a free-standing (-101) film of 8 cation layers cut from monoclinic (P21/c) HfO2, with 1 NH3 taken up on each face per 35 Å² cell; one-shot HSE06 on r2SCAN+rVV10 orbitals and geometries (remark: not checked against measurements; sensitive to the arrangement of H); ionization potential change ΔI compared with the bare slab (bulk valence band top to vacuum level, both faces averaged) -1.05 eV
slab model of the tetragonal ZrO2 (110) surface (P42/nmc, free-standing, 4 cation layers), indexed in a 3.6 × 3.6 × 5.2 Å basis, double-sided H2O adsorption, 2 per side per 26 Å² cell; one-shot HSE06 on r2SCAN+rVV10 orbitals and geometries (remark: not checked against measurements; the bare film was held to its symmetry; sensitive to the arrangement of H); ionization potential change ΔI compared with the bare slab (bulk valence band top to vacuum level, both faces averaged) -2.20 eV
substrate-free Hf0.5Zr0.5O2 film with a thickness of 6 cation layers, cut parallel to the (010) plane of the polar Pca21 crystal, polar axis along c, alternating Hf and Zr planes, 2 HF adsorbed per 27 Å² surface cell on each side; one-shot HSE06 on r2SCAN+rVV10 orbitals and geometries (remark: not checked against measurements; sensitive to the arrangement of H); ionization potential change ΔI compared with the bare slab (bulk valence band top to vacuum level, both faces averaged) 0.20 eV